Calculated properties

| Crystal | Space group | System | Theory | Work function [eV] |
|---|---|---|---|---|
| Fe3Al | Fm-3m | (110) surface | r2SCAN meta-GGA | 4.8 |
| NdNiO3 | Pnma, #62 | (121) surface plane | r2SCAN meta-GGA | 5.8 |
| ZrCoCu | Cmcm, #63 | (011) surface plane, without spin polarization | r2SCAN meta-GGA | 3.8 |
| LaIrO4 | P21/c | (100) surface | r2SCAN meta-GGA | 5.6 |
| MgPt5 | Cmmm, #65 | (151) surface plane | r2SCAN meta-GGA | 5.1 |
| Au2TiAl | Fm-3m, #225 | (111) surface plane | DFT (PBEsol) | 4.6 |
| LaRhGe3 | I4mm, #107 | (100) surface plane | r2SCAN meta-GGA | 4.0 |
| AgZnAl2 | R-3m, #166 | (10-11) surface plane | r2SCAN meta-GGA | 4.3 |
| ScCu4Sn | F-43m, #216 | (110) surface plane | r2SCAN meta-GGA | 4.2 |
| Ba3Sn2 | P4/mbm | (201) surface | r²SCAN+rVV10 | 2.8 |
| GaTi3N4 | Pm-3m, #221 | (110) surface plane | r²SCAN+rVV10 | 3.5 |
| Ni4Ge3Si | P21/m | (016) surface, no spin | r2SCAN meta-GGA | 4.6 |
| PrIrAl6 | P4/mmm, #123 | (102) surface plane | r2SCAN meta-GGA | 4.4 |
| CaTlBi2 | P4/mmm, #123 | (212) surface plane | r²SCAN+rVV10 | 3.7 |
| MoTe | P63/m, #176 | (11-20) surface plane | DFT (PBEsol) | 4.9 |
| cubic ScB12 | - | (110) surface plane | DFT (PBEsol) | 4.1 |
| YCu2Te3 | C2/m, #12 | (10-1) surface plane | r²SCAN+rVV10 | 5.0 |
| Sr2GaSnN | P21/m, #11 | (10-1) surface plane | r2SCAN meta-GGA | 3.3 |
| NaNdPt4 | F-43m, #216 | (100) surface plane | r²SCAN+rVV10 | 3.8 |
| Lu2RuAl4Ge2 | I4/mmm | (001) surface | r2SCAN meta-GGA | 3.2 |
| CuAgAu2 | P4/mmm, #123 | (103) surface plane | DFT-LDA | 5.2 |
| Ir8As23P | Pm | (010) surface | r2SCAN meta-GGA | 4.9 |
| La5RuPb2 | Pbam | (100) surface | r²SCAN+rVV10 | 2.6 |
| CrGeO4 | I41md, #109 | (110) surface plane | r2SCAN meta-GGA | 7.0 |